Simulation summary

GGA-PBEsol predicts that N substituting for O (site 2 of 3) in GeSi3O8 (C2/m) (12.5% N) has a net spin moment of the cell of 1 μB and a largest spin moment on one atom of 0.553 μB. GGA-PBE predicts that Co replacing Pt (4-fold site) in Pt₂LiS₃ (#166) (Co doping level: 25%) has a net spin moment of the cell of 1 μB and a largest spin moment on one atom of 0.952 μB. HSE06 hybrid DFT gives Sb replacing Pt (site 1 of 3) in a sheet of Pt₄SSe₇ (1-in-8 replacement) (remark: doubtful) a net spin moment of the cell of 1 μB. GGA-PBEsol predicts that P replacing O in geikielite (magnesium titanate) (#148) (P doping level: 8.33%) has a net spin moment of the cell of 1 μB and a largest spin moment on one atom of 0.401 μB. GGA-PBE predicts that Sb replacing S (6-fold site) in ScAgS₂ (#160) (1-in-14 replacement) (remark: doubtful: the moment doesn't fit the electron count, so bands are partly filled on this k-mesh) has a net spin moment of the cell of 0.851 μB and a largest spin moment on one atom of 0.142 μB. DFT-LDA predicts that vanadium replacing Mo (site 3 of 3) in Mo₃WS₄Se₄ (#8) (V doping level: 8.33%) (remark: doubtful) has a net spin moment of the cell of 0.016 μB and a largest spin moment on one atom of 0.002 μB. optB88-vdW predicts that the neutral Ge vacancy (site 1 of 3) in Ge₃Si₃N₈ (#6) (28 atoms/cell) has a net spin moment of the cell of 4 μB and a largest spin moment on one atom of 0.587 μB. GGA-PBE predicts that a neutral Si vacancy (site 2 of 2) in SnSi3O8 (Cmmm) (24-atom cell) (remark: doubtful: the moment doesn't fit the electron count, so bands are partly filled on this k-mesh) has a net spin moment of the cell of 3.741 μB and a largest spin moment on one atom of 0.384 μB. GGA-PBEsol gives Cl replacing S (site 2 of 7) in Zn₈S₇Se (#156) (Cl doping level: 14.3%) (remark: doubtful) a net spin moment of the cell of 0.225 μB and a largest spin moment on one atom of 0.066 μB. r2SCAN meta-GGA predicts that Mn replacing Fe in γ-sodium ferrite (1-in-8 replacement) has a net spin moment of the cell of 1 μB and a largest spin moment on one atom of 3.818 μB. WC gives Ge replacing N in CuAu-ordered GaAlN₂ (#115) (1-in-16 replacement) a net spin moment of the cell of 0.978 μB and a largest spin moment on one atom of 0.146 μB. PBEsol+D3(BJ) predicts that Br replacing Se (site 1 of 2) in Ga₃InSe₂S₂ (#156) (Br doping level: 12.5%) (remark: doubtful: the moment doesn't fit the electron count, so bands are partly filled on this k-mesh) has a net spin moment of the cell of 0.553 μB and a largest spin moment on one atom of 0.051 μB. PBE+D3 gives the neutral As vacancy (next to 2 Al, 1 Ga and 1 In) in AlGaInAs₃ (#8) (36 atoms/cell) (remark: doubtful: the moment doesn't fit the electron count, so bands are partly filled on this k-mesh) a net spin moment of the cell of 0.575 μB and a largest spin moment on one atom of 0.169 μB. DFT-LDA predicts that a neutral H interstitial in R8 Si (R-3) (32-atom cell) (remark: doubtful) has a net spin moment of the cell of 0.000 μB and a largest spin moment on one atom of 0.000 μB. r2SCAN meta-GGA predicts that a neutral Ga-on-As antisite in zincblende gallium arsenide (32 atoms/cell) (remark: doubtful: the moment doesn't fit the electron count, so bands are partly filled on this k-mesh) has a net spin moment of the cell of 0.889 μB and a largest spin moment on one atom of 0.106 μB. GGA-PBE gives the neutral N vacancy in Ti₂N₂O (#36) (30 atoms/cell) a net spin moment of the cell of 1 μB and a largest spin moment on one atom of 0.117 μB. GGA-PBEsol gives C replacing N (site 2 of 2) in orthorhombic magnesium germanium nitride (C doping level: 6.25%) a net spin moment of the cell of 1 μB and a largest spin moment on one atom of 0.538 μB. PBE+D3(BJ) gives Zn replacing In in Ga₃InSe₄ (#156) (1-in-4 replacement) (remark: doubtful) a net spin moment of the cell of 0.168 μB and a largest spin moment on one atom of 0.010 μB. GGA-PBE gives Pd substituting for Cu in Cu2InAlO4 (C2/m) (12.5% Pd) a net spin moment of the cell of 0.999 μB and a largest spin moment on one atom of 0.401 μB. GGA-PBEsol predicts that a neutral Pb-on-Eu antisite in PbEuTe₂ (#166) (28 atoms/cell) has a net spin moment of the cell of 42 μB and a largest spin moment on one atom of 7.041 μB. GGA-PBEsol gives the neutral Zn vacancy in ZnMgO₂ (#123) (32 atoms/cell) (remark: doubtful: the moment doesn't fit the electron count, so bands are partly filled on this k-mesh) a net spin moment of the cell of 0.512 μB and a largest spin moment on one atom of 0.053 μB. GGA-PBEsol predicts that Hg replacing In (site 1 of 2) in GaInP₂ (#160) (1-in-8 replacement) (remark: doubtful) has a net spin moment of the cell of 0.499 μB and a largest spin moment on one atom of 0.050 μB. PBE0 gives a neutral Al-on-P antisite in AlIn₂PAs₂ (#8) (36 atoms/cell) (remark: doubtful) a net spin moment of the cell of 2 μB. HSE06 hybrid DFT gives a neutral interstitial O atom in L12 Pt₃Ni (#221) (32 atoms/cell) (remark: doubtful: the k-mesh, or the interpolation on it, may be too coarse) a net spin moment of the cell of 17.52 μB and a largest spin moment on one atom of 1.489 μB. r²SCAN+rVV10 gives the neutral Si vacancy in InScSi₂O₇ (#5) (33 atoms/cell) a net spin moment of the cell of 4 μB and a largest spin moment on one atom of 0.999 μB. RPBE gives the neutral Ga vacancy in GaInN₂ (#26) (32 atoms/cell) a net spin moment of the cell of 3 μB and a largest spin moment on one atom of 0.587 μB. PBE+D3(BJ) predicts that the neutral Cl vacancy (site 2 of 2) in aluminum chloride (#12) (32-atom simulation cell, +2.4% equibiaxial strain parallel to (001)) has a net spin moment of the cell of 1 μB and a largest spin moment on one atom of 0.092 μB. LAK predicts that C replacing N (site 6 of 8) in AlGa₆InN₈ (#6) (C doping level: 12.5%) (remark: doubtful: the moment doesn't fit the electron count, so bands are partly filled on this k-mesh) has a net spin moment of the cell of 0.618 μB and a largest spin moment on one atom of 0.189 μB. PW91 predicts that Cu replacing Zn (site 4 of 5) in Zn₅MgS₆ (#8) (1-in-15 replacement) (remark: doubtful: the moment doesn't fit the electron count, so bands are partly filled on this k-mesh) has a net spin moment of the cell of 0.808 μB and a largest spin moment on one atom of 0.270 μB. GGA-PBE predicts that Pb replacing Sc in AlInSc₂N₄ (#12) (1-in-8 replacement) has a net spin moment of the cell of 0.926 μB and a largest spin moment on one atom of 0.192 μB. r2SCAN meta-GGA predicts that Sn substituting for Sb (site 1 of 3) in a sheet of BiSb3Se6 (1 in 6) (remark: doubtful: the moment doesn't fit the electron count, so bands are partly filled on this k-mesh) has a net spin moment of the cell of 0.778 μB and a largest spin moment on one atom of 0.144 μB. GGA-PBE predicts that the neutral Rb vacancy in AuRb₃O₂ (#167) (24 atoms/cell) (remark: doubtful) has a net spin moment of the cell of 0.999 μB.